Computed values

La₈CoGa₂ [C2/m] by r2SCAN meta-GGA => formation energy -0.26 eV per atom
PuCuPO [P4/nmm] by r2SCAN meta-GGA => formation energy -1.86 eV per atom
La6Mg5Sb [Cmmm] by r2SCAN meta-GGA => formation energy -0.32 eV per atom
La3InSn4 [Fmm2] by r2SCAN meta-GGA => formation energy -0.82 eV per atom